hexagonal InNi2Y (P63/mmc, #194), (10-10) face, film 7.5 angstroms in thickness / HSE12s (remark: doubtful: it includes the strain energy of another functional's geometry) / surface formation energy: 1.6 J/m2